DFT results

Q: What does HSE06 give for B on Ga's site next to Ca on Ga's site in wurtzite GaN (P63mc) (charge 0, spin 1/2, about Cs symmetry, nucleus: Ga with 4 N at 1.92 to 2.02 Å, 5.25 Å from the atom with the most spin, mean of 2 alike)?
A: The quadrupole coupling eQVzz/h of ⁶⁹Ga is 18.2 MHz, the field-gradient asymmetry η is 0.30 and the net spin on the atom (in its Voronoi cell) is 0.000 electrons.